DFT results

[HSE06 hybrid DFT] m-HfO₂, nearest-neighbor N(O)–Y(Hf) pair, charge +3, spin 1/2, on the O site with 3 Hf at a mean 2.08 Å, about C1 symmetry, nucleus: Hf with 7 O at 2.03 to 2.31 Å, 3.08 Å from the atom with the most spin (remark: the isotropic part lacks core polarization): ¹⁷⁷Hf HFC principal value A_ii (lowest in magnitude) = 19.1 MHz, ¹⁷⁷Hf principal hyperfine coupling constant (middle by magnitude) = 19.4 MHz, principal component of A(¹⁷⁷Hf) with the largest absolute value = 25.1 MHz